First-principles data

[HSE06+D3] KSbI4 in No. 12: shortest I nearest-neighbour distance = 2.995 angstrom, maximum first-shell I–neighbour separation r_max = 3.061 angstrom
[r2SCAN+D3(BJ)] C4H7I2NS2 in No. 9: shortest I nearest-neighbour distance = 2.649 angstrom, maximum first-shell I–neighbour separation r_max = 3.271 angstrom